First-principles data

hexafluorobutadiene adsorbed on Ge(100)-(2×1), with one OH and one H on each dimer, and every OH on the same side of the row, non-dissociative adsorption, θ = 0.78 nm⁻²; ωB97M-V//r²SCAN+rVV10 (remark: not checked against measurements; at best metastable, as a reacted form is lower in r2SCAN+rVV10); adsorption energy (negative if bound): -0.43 eV
initially clean m-WO₃(001) with an adsorbed HF density of 5.5 × 10¹⁴ cm⁻², removal of one surface atom as H2O(g), in-plane supercell area: 1.08 nm2; r²SCAN+rVV10 (remark: not checked against measurements; an upper bound); removal energy (at the easiest site found, with any ligands taken from the surface): 1.16 eV